Relaxed structures from a DFT study of SiH3 adsorbed on Si-terminated tetragonal WSi2(112) precovered with 14.5 O per nm²

They can include metastable forms and reference structures, such as a clean host or a free molecule. Learned potentials proposed many of the starting structures, and made any amorphous part.

A slab (H3O18Si61W24), relaxed in rev-vdW-DF2 with the first 48 atoms held:
106
Lattice="12.8777 0 0 -3.2607 9.6582 0 0 0 25" pbc="T T F"
Si 3.079 3.092 6
Si 9.518 3.092 6
Si -0.154 6.311 6
Si 6.285 6.311 6
Si 3.051 9.531 6
Si 9.49 9.531 6
Si 5.51 2.3 6.67
Si 11.949 2.3 6.67
Si 2.276 5.519 6.67
Si 8.715 5.519 6.67
Si -0.957 8.739 6.67
Si 5.482 8.739 6.67
W 1.479 1.485 7.322
W 7.918 1.485 7.322
W 4.685 4.705 7.322
W 11.124 4.705 7.322
W 1.451 7.924 7.322
W 7.89 7.924 7.322
Si 3.887 0.671 7.973
Si 10.326 0.671 7.973
Si 0.654 3.89 7.973
Si 7.093 3.89 7.973
Si 3.86 7.109 7.973
Si 10.299 7.109 7.973
Si 3.085 3.098 8.643
Si 9.524 3.098 8.643
Si -0.148 6.317 8.643
Si 6.29 6.317 8.643
Si 3.057 9.537 8.643
Si 9.496 9.537 8.643
W 5.493 2.283 9.294
W 11.932 2.283 9.294
W 2.26 5.503 9.294
W 8.699 5.503 9.294
W -0.973 8.722 9.294
W 5.465 8.722 9.294
Si 1.462 1.468 9.946
Si 7.901 1.468 9.946
Si 4.668 4.688 9.946
Si 11.107 4.688 9.946
Si 1.435 7.907 9.946
Si 7.874 7.907 9.946
Si 3.893 0.676 10.616
Si 10.332 0.676 10.616
Si 0.66 3.896 10.616
Si 7.099 3.896 10.616
Si 3.866 7.115 10.616
Si 10.304 7.115 10.616
W 3.068 3.093 11.215
W 9.522 3.085 11.195
W -0.146 6.308 11.2
W 6.276 6.313 11.219
W 3.059 9.522 11.203
W 9.48 9.527 11.201
Si 5.463 2.318 12.021
Si 8.676 5.543 12.035
Si -1.023 8.763 12.038
Si 11.885 2.263 12.05
Si 2.211 5.468 12.074
Si 5.43 8.696 12.089
Si 8.04 1.511 12.543
Si 4.764 4.743 12.54
Si 11.226 4.753 12.546
Si 1.549 1.522 12.555
Si 1.558 7.956 12.551
Si 7.998 7.962 12.58
W 3.934 0.646 13.14
W 7.148 3.854 13.14
W 10.368 0.649 13.222
W 0.653 3.873 13.237
W 3.865 7.091 13.24
W 10.337 7.081 13.162
O 5.755 0.596 14.543
O 8.976 3.776 14.54
O -0.725 7.033 14.546
O 12.184 0.443 14.758
Si 3.609 2.414 14.79
Si 6.808 5.625 14.775
Si 6.346 2.192 14.911
Si 9.538 5.381 14.909
Si -0.181 8.65 14.919
Si 11.596 1.96 15.046
O -0.152 3.099 15.031
O 2.491 3.604 15.049
O 3.074 6.271 15.021
O 5.709 6.837 15.027
O 6.255 9.532 15.043
Si 9.171 2.145 15.092
Si 1.904 5.176 15.056
Si -0.525 5.417 15.097
Si 5.109 8.408 15.061
Si 2.669 8.634 15.091
Si 9.808 8.646 15.225
O 4.944 2.728 15.717
O 8.128 5.876 15.735
O -1.527 9.154 15.748
O 7.703 1.902 15.84
O 1.207 8.366 15.826
O 10.898 5.127 15.851
O 10.434 2.2 16.2
O 0.742 5.464 16.196
O 3.933 8.668 16.195
H 7.332 8.089 17.298
Si 8.81 8.285 17.343
H 9.465 7.146 18.049
H 9.091 9.555 18.09

A slab (H3O18Si61W24), relaxed in rev-vdW-DF2 with the first 48 atoms held:
106
Lattice="12.8777 0 0 -3.2607 9.6582 0 0 0 25" pbc="T T F"
Si 3.079 3.092 6
Si 9.518 3.092 6
Si -0.154 6.311 6
Si 6.285 6.311 6
Si 3.051 9.531 6
Si 9.49 9.531 6
Si 5.51 2.3 6.67
Si 11.949 2.3 6.67
Si 2.276 5.519 6.67
Si 8.715 5.519 6.67
Si -0.957 8.739 6.67
Si 5.482 8.739 6.67
W 1.479 1.485 7.322
W 7.918 1.485 7.322
W 4.685 4.705 7.322
W 11.124 4.705 7.322
W 1.451 7.924 7.322
W 7.89 7.924 7.322
Si 3.887 0.671 7.973
Si 10.326 0.671 7.973
Si 0.654 3.89 7.973
Si 7.093 3.89 7.973
Si 3.86 7.109 7.973
Si 10.299 7.109 7.973
Si 3.085 3.098 8.643
Si 9.524 3.098 8.643
Si -0.148 6.317 8.643
Si 6.29 6.317 8.643
Si 3.057 9.537 8.643
Si 9.496 9.537 8.643
W 5.493 2.283 9.294
W 11.932 2.283 9.294
W 2.26 5.503 9.294
W 8.699 5.503 9.294
W -0.973 8.722 9.294
W 5.465 8.722 9.294
Si 1.462 1.468 9.946
Si 7.901 1.468 9.946
Si 4.668 4.688 9.946
Si 11.107 4.688 9.946
Si 1.435 7.907 9.946
Si 7.874 7.907 9.946
Si 3.893 0.676 10.616
Si 10.332 0.676 10.616
Si 0.66 3.896 10.616
Si 7.099 3.896 10.616
Si 3.866 7.115 10.616
Si 10.304 7.115 10.616
W 3.102 3.103 11.238
W 9.527 3.088 11.185
W -0.156 6.327 11.188
W 6.275 6.331 11.193
W 3.071 9.52 11.203
W 9.468 9.525 11.255
Si 8.759 5.49 11.945
Si 11.865 2.242 12.033
Si 2.18 5.455 11.975
Si 5.502 2.318 12.065
Si 5.387 8.674 12.095
Si -1.026 8.792 12.151
Si 8.037 1.544 12.537
Si 4.873 4.698 12.516
Si 7.812 7.978 12.468
Si 11.2 4.798 12.567
Si 1.564 7.956 12.558
Si 1.667 1.568 12.683
W 0.555 3.871 13.146
W 4.032 0.644 13.205
W 10.273 0.64 13.209
W 7.227 3.908 13.159
W 3.791 7.001 13.281
W 10.341 7.109 13.285
O 8.118 7.347 14.007
O 6.021 0.601 14.5
O 9.176 3.883 14.456
O -0.539 6.991 14.525
Si -0.446 2.163 14.593
O 3.207 5.832 14.698
Si 9.238 2.281 14.818
Si 7.264 5.953 14.765
O 6.451 9.37 14.868
O 0.15 0.715 14.996
Si 6.57 2.209 15.004
Si 2.071 4.615 15.027
Si -0.295 5.367 15.05
Si 0.073 8.566 15.001
Si 9.827 5.383 15.079
Si 5.327 8.201 15.083
Si 2.895 8.672 15.087
O 10.845 2.036 15.2
Si 3.856 2.241 15.153
Si -2.7 8.777 15.405
O 6 6.763 15.473
O 2.906 3.396 15.783
O 8.009 1.94 15.859
O -1.69 5.038 15.936
O 8.459 5.761 15.937
O 1.483 8.319 15.86
O 5.262 2.482 15.995
O -1.14 8.991 16.022
O 0.998 5.327 16.097
O 4.168 8.674 16.164
H 7.527 8.229 17.295
Si 8.997 8.414 17.427
H 12.515 0.028 18.176
H 9.61 7.276 18.166

A slab (O18Si60W24), relaxed in rev-vdW-DF2 with the first 48 atoms held:
102
Lattice="12.8777 0 0 -3.2607 9.6582 0 0 0 25" pbc="T T F"
Si 3.079 3.092 6
Si 9.518 3.092 6
Si -0.154 6.311 6
Si 6.285 6.311 6
Si 3.051 9.531 6
Si 9.49 9.531 6
Si 5.51 2.3 6.67
Si 11.949 2.3 6.67
Si 2.276 5.519 6.67
Si 8.715 5.519 6.67
Si -0.957 8.739 6.67
Si 5.482 8.739 6.67
W 1.479 1.485 7.322
W 7.918 1.485 7.322
W 4.685 4.705 7.322
W 11.124 4.705 7.322
W 1.451 7.924 7.322
W 7.89 7.924 7.322
Si 3.887 0.671 7.973
Si 10.326 0.671 7.973
Si 0.654 3.89 7.973
Si 7.093 3.89 7.973
Si 3.86 7.109 7.973
Si 10.299 7.109 7.973
Si 3.085 3.098 8.643
Si 9.524 3.098 8.643
Si -0.148 6.317 8.643
Si 6.29 6.317 8.643
Si 3.057 9.537 8.643
Si 9.496 9.537 8.643
W 5.493 2.283 9.294
W 11.932 2.283 9.294
W 2.26 5.503 9.294
W 8.699 5.503 9.294
W -0.973 8.722 9.294
W 5.465 8.722 9.294
Si 1.462 1.468 9.946
Si 7.901 1.468 9.946
Si 4.668 4.688 9.946
Si 11.107 4.688 9.946
Si 1.435 7.907 9.946
Si 7.874 7.907 9.946
Si 3.893 0.676 10.616
Si 10.332 0.676 10.616
Si 0.66 3.896 10.616
Si 7.099 3.896 10.616
Si 3.866 7.115 10.616
Si 10.304 7.115 10.616
W 3.071 3.087 11.218
W 9.524 3.085 11.201
W -0.145 6.298 11.205
W 6.266 6.318 11.223
W 3.058 9.528 11.212
W 9.483 9.524 11.213
Si 5.471 2.325 12.031
Si 8.663 5.534 12.031
Si -1.006 8.742 12.025
Si 11.895 2.24 12.052
Si 2.212 5.442 12.064
Si 5.411 8.691 12.099
Si 1.556 1.508 12.534
Si 8.035 1.53 12.546
Si 11.243 4.714 12.544
Si 4.747 4.753 12.527
Si 1.551 7.949 12.549
Si 7.967 7.949 12.552
W 3.94 0.64 13.14
W 10.355 7.052 13.146
W 10.362 0.643 13.215
W 0.663 3.851 13.246
W 7.147 3.881 13.178
W 3.813 7.116 13.233
O 5.755 0.627 14.553
O 8.989 3.708 14.555
O -0.698 7.037 14.56
Si 3.608 2.399 14.779
Si -2.881 8.829 14.761
Si 6.331 2.231 14.942
Si 9.609 5.291 14.917
Si 6.909 5.688 14.89
Si -0.136 8.648 14.912
O 12.098 0.338 14.973
Si 11.569 1.945 15.043
O -0.104 2.995 15.02
O 2.473 3.571 15.024
Si 1.974 5.166 15.023
O 3.209 6.193 15.001
O 9.369 0.048 15.06
Si 9.136 2.028 15.148
Si -0.457 5.421 15.08
Si 5.125 8.389 15.069
Si 2.677 8.68 15.1
O 5.981 6.979 15.305
O 4.913 2.739 15.733
O -1.556 9.182 15.691
O 10.985 5.074 15.836
O 8.28 5.849 15.8
O 7.655 1.928 15.9
O 1.22 8.385 15.855
O 10.429 2.182 16.213
O 0.823 5.487 16.165
O 3.933 8.663 16.198
